Calculated properties

When an In atom (with a share of the trapped electrons; neighbours O at 2.05, 2.14 and 2.18 Å; nearest metal In at 2.93 Å; 2.65 Å from the defect) at an O vacancy holding one H (charge -1; as H on metal; the missing O was bonded to 3 In and 1 Ga; nearest metals Ga at 2.0 Å, In at 2.2 Å, In at 2.3 Å, In at 2.7 Å and In at 3.0 Å) in a-InGaZnO4 at a low density of 5.53 g/cm³ is calculated with LAK on r2SCAN geometries (remark: such values missed their lab check, which had only other elements; a learned potential made the glass; metals trap two of the electrons, and in HSE06 such forms are almost never as stable as charge +1), the C_Q (e²qQ/h) of ¹¹⁵In is 188 MHz and the asymmetry parameter of the nuclear quadrupole interaction is 0.71.